DFT results

LDA gives the point defect S_{Te}^{×} (site 1 of 3) in Mo3 S2 Te6 W1 (Pmm2, #25) (24-atom cell, from the pure elements) (remark: doubtful: it includes the strain energy of another functional's geometry) a ΔE_f of -1.01 eV.

MACE-MPA-0 (machine-learned potential) predicts that a neutral O vacancy in Ba2IrO4 (P4/mmm) (28-atom cell, from the pure elements) (remark: not the ground state) has a ΔE_f of 3.23 eV.

r2SCAN gives the point defect C_{i}^{×} in Ag3 In1 Mg2 (Cmmm, #65) (36-atom cell, from the pure elements) a ΔE_f of 3.37 eV.

HSE06 gives the point defect V_{Mg}^{×} (8-fold site) in Bi2 Ir1 Mg6 (P31m, #157) (27-atom cell, from the pure elements) (remark: doubtful: it includes the strain energy of another functional's geometry) a ΔE_f of 1.44 eV.

r²SCAN+rVV10 gives a neutral Ni vacancy in RbNiBr3 (P63/mmc) (30-atom cell, from the pure elements) (remark: not the ground state) a ΔE_f of 2.86 eV.

PET-OMat-S (machine-learned potential) gives a neutral Mg-on-Au antisite (8-fold site) in Sr3Mg4Au4 (Immm) (33-atom cell, from the pure elements) a ΔE_f of 1.83 eV.

PBEsol predicts that the point defect Sn_{Cd}^{×} (site 2 of 2) in Cd3 S4 Sn1 (P4/mmm, #123) (32-atom cell, from the pure elements) has a ΔE_f of 0.32 eV.

r²SCAN+D4 gives a neutral P-on-As antisite in Al5P4As (Cm) (50-atom cell, from the pure elements) (remark: doubtful: it includes the strain energy of another functional's geometry) a ΔE_f of -0.24 eV.

r²SCAN+D4 gives the point defect Cl_{i}^{×} in As1 Br1 Cd3 Cl2 (Pm, #6) (28-atom cell, from the pure elements) (remark: doubtful: it includes the strain energy of another functional's geometry) a ΔE_f of -0.85 eV.

PBEsol predicts that the point defect B_{i}^{×} in Al1 Zn3 Zr4 (P4/mmm, #123) (32-atom cell, from the pure elements) has a ΔE_f of 0.28 eV.

MACE-MPA-0 (machine-learned potential) gives a neutral As-on-Ga antisite (site 1 of 3) in Ga3Al4P4As3 (R3m) (42-atom cell, from the pure elements) a ΔE_f of 1.98 eV.

HSE06 gives the point defect Sc_{Fe}^{×} in Fe4 Mn1 Sc1 (F-43m, #216) (24-atom cell, from the pure elements) (remark: doubtful: it includes the strain energy of another functional's geometry) a ΔE_f of 1.21 eV.

PBEsol predicts that the point defect Au_{i}^{×} in Ag12 Au1 In2 Sn1 (P4mm, #99) (32-atom cell, from the pure elements) has a ΔE_f of 2.67 eV.

PET-OMat-S (machine-learned potential) gives a neutral Se-on-Te antisite (site 7 of 7) in Zr3TiSeTe7 (P3m1) (36-atom cell, from the pure elements) (remark: doubtful: it includes the strain energy of another functional's geometry) a ΔE_f of -0.44 eV.

r2SCAN gives a neutral vanadium-on-Ta antisite defect (site 1 of 3) in Sn1 Ta3 V4 (P4/mmm, #123) (32-atom cell, from the pure elements) a ΔE_f of 0.15 eV.

r²SCAN+SOC gives a neutral C interstitial in Nb5WC3 (P3m1) (36-atom cell, from the pure elements) (remark: doubtful: it includes the strain energy of another functional's geometry) a ΔE_f of -1.01 eV.

r²SCAN+rVV10 predicts that the point defect V_{N}^{×} (site 8 of 8) in Al1 Ga1 In6 N8 (Pm, #6) (32-atom cell, from the pure elements) (remark: doubtful: it includes the strain energy of another functional's geometry) has a ΔE_f of 1.89 eV.

r2SCAN predicts that a neutral In vacancy in Ni6In2C (Fm-3m) (36-atom cell, from the pure elements) has a ΔE_f of 2.03 eV.

N12 gives the point defect V_{W}^{×} in Ba1 Co1 O6 Sr1 W1 (F-43m, #216) (40-atom cell, from the pure elements) (remark: not the ground state; doubtful: it includes the strain energy of another functional's geometry) a ΔE_f of 7.97 eV.

PBEsol predicts that the point defect V_{Ni}^{×} (7-fold site) in Ge2 Ni3 Zr1 (P63/mmc, #194) (36-atom cell, from the pure elements) has a ΔE_f of 0.88 eV.

BEEF-vdW gives the point defect H_{i}^{×} in As1 Co1 Hf1 (Pnma, #62) (24-atom cell, from the pure elements) (remark: doubtful: it includes the strain energy of another functional's geometry) a ΔE_f of 0.76 eV.

PBEsol predicts that a neutral Si vacancy (next to 2 Ge and 2 Si) in GeSi2 (P2/m) (48-atom cell, Ge-rich) has a ΔE_f of 2.92 eV.

PET-OMat-S (machine-learned potential) gives the point defect Si_{Sn}^{×} (next to 3 Ge and 1 Si) in Ge1 Si4 Sn1 (P3m1, #156) (36-atom cell, from the pure elements) a ΔE_f of -0.55 eV.

r2SCAN gives the point defect V_{F}^{×} (site 4 of 8) in Ca1 F8 Zn3 (Cm, #8) (36-atom cell, from the pure elements) a ΔE_f of 6.01 eV.

vdW-DF-cx predicts that the point defect C_{i}^{×} in Cr1 Si1 (P4/nmm, #129) (32-atom cell, Cr-rich) (remark: doubtful: it includes the strain energy of another functional's geometry) has a ΔE_f of 2.14 eV.

r2SCAN predicts that the point defect Rh_{i}^{×} in Cs3 F6 Rh1 (R-3, #148) (30-atom cell, from the pure elements) has a ΔE_f of 4.54 eV.

HSE06 gives a neutral La vacancy (next to 4 Br and 2 Cl) in La4Br5Cl (C2/m) (30-atom cell, from the pure elements) (remark: doubtful: it includes the strain energy of another functional's geometry) a ΔE_f of -0.10 eV.

HSE06 gives the point defect Y_{Ca}^{×} in Ca1 Ge2 Pd5 Y1 (P4/mmm, #123) (36-atom cell, from the pure elements) (remark: doubtful: it includes the strain energy of another functional's geometry) a ΔE_f of -1.37 eV.

MACE-MPA-0 (machine-learned potential) predicts that the point defect Cu_{Sc}^{×} in Co1 Cu1 In1 Sc1 (F-43m, #216) (32-atom cell, from the pure elements) has a ΔE_f of 1.73 eV.

PET-OMat-S (machine-learned potential) gives the point defect V_{Al}^{×} in Al2 Cu1 Se4 (P-42m, #111) (28-atom cell, from the pure elements) a ΔE_f of 3.01 eV.

PBEsol gives a neutral vanadium-on-Mo antisite defect (next to 8 Mo) in Mo6 V1 (R-3m, #166) (28-atom cell, Mo-rich) a ΔE_f of 0.18 eV.

PBEsol gives a neutral Al-on-Hf antisite in Hf2IrAl8 (P4/mmm) (33-atom cell, from the pure elements) a ΔE_f of 1.89 eV.